CH3CH(C)NCHCNC(CH)CH2* → CH3CH(C)NCHCNCCH2* + CH* on Ni(111) / RPBE//rev-vdW-DF2 (remark: not checked against measurements) / reaction energy for separately adsorbed reactants and products: 0.12 eV